{"compound": "V7Fe", "space_group": "I4/mmm", "method": "optB86b-vdW", "density of states within about 0.2 eV of the Fermi level [states/eV per atom]": 1.121}
{"compound": "ordered AlP0.5As0.5", "space_group": "Pmn2_1", "system": "-1.2% uniaxial strain along [010]", "method": "MACE-MPA-0 (machine-learned potential)", "energy relative to the unstrained cell [meV/atom]": 1.033, "uniaxial stress, positive in tension [GPa]": -1.230}
{"compound": "Hf5Cr2N3", "space_group": "R-3m", "method": "GGA-PBEsol", "density of states within about 0.2 eV of the Fermi level [states/eV per atom]": 0.510, "spin polarisation near the Fermi level [%]": 15.39, "largest spin moment on one atom [μB]": 2.124}
{"compound": "CH4N2O", "space_group": "P21212", "system": "at 1 GPa", "method": "r2SCAN+D3(BJ)", "lowest optical phonon at the zone centre (negative if imaginary) [cm⁻¹]": 82.35}
{"compound": "InAl4As4Sb", "space_group": "R3m", "system": "+1% biaxial strain in the (0001) plane", "method": "HSE", "strain normal to the (0001) plane [%]": -0.503}
{"compound": "Be4RuGe", "space_group": "F-43m", "method": "LDA", "density of states within about 0.2 eV of the Fermi level [states/eV per atom]": 0.148}
{"compound": "La3Zn4Sn2", "space_group": "C2/m", "method": "r²SCAN", "density [g/cm³]": 6.659, "mean distance to the nearest neighbour [Å]": 2.797, "lattice constant a [Å]": 11.68, "lattice constant b [Å]": 4.562, "lattice constant c [Å]": 8.917, "β of the conventional cell [°]": 105.9}
{"compound": "Ag2AuSb4", "space_group": "C2/m", "method": "r²SCAN", "lattice constant a [Å]": 7.803, "lattice constant b [Å]": 4.552, "lattice constant c [Å]": 10.14, "density [g/cm³]": 8.530, "mean distance to the nearest neighbour [Å]": 2.847, "β of the conventional cell [°]": 103.5}